PBEsol run on HfSe5TeTi2, sheet finished: computed VBM–CBM gap = 0.00 eV
PBEsol run on RbW2O6 [Fm-3m], +1.5% biaxial strain in the (001) plane finished: computed VBM–CBM gap = 0.00 eV
HSE06@PBE run on zinc-blende AsGa [F-43m], -2.4% biaxial strain in the (001) plane, other dimensions held finished: computed VBM–CBM gap = 1.23 eV [measured: unstrained AsGa (zincblende, F-43m): band gap 1.43 eV]
PBE run on S3TaTeW [P3m1] finished: computed VBM–CBM gap = 0.00 eV